Computed values

r²SCAN run on CuNiPdSe4 (Imma, #74) finished: ρλ along the worst axis = 30.5 ×10⁻¹⁶ Ω m², degree of spin polarization of the current = 59 %
r²SCAN run on La2Pt8Sb (Amm2, #38) finished: ρλ along the worst axis = 29.6 ×10⁻¹⁶ Ω m²